Simulation summary

Q: What does GGA-PBEsol give for a neutral interstitial H atom in AuHf (P4/nmm) (32-atom supercell, referenced to the pure elements)?
A: The defect formation energy is -0.87 eV.

Q: What does GGA-PBEsol give for a neutral Y vacancy in Ca2YCu2 (P4/mbm) (30-atom cell, from the pure elements)?
A: The defect formation energy is 0.94 eV.

Q: What does OFR2 give for neutral antisite Al on the Ga sublattice in Al₃Co₃Ga (R3̄m) (28-atom supercell, referenced to the pure elements) (remark: doubtful: it includes the strain energy of another functional's geometry)?
A: The defect formation energy is -0.26 eV.

Q: What does HSE06 hybrid DFT give for a neutral vacancy on the Bi sublattice in BiHInRb (R3m) (32-atom supercell, referenced to the pure elements) (remark: doubtful: it includes the strain energy of another functional's geometry)?
A: The defect formation energy is 2.04 eV.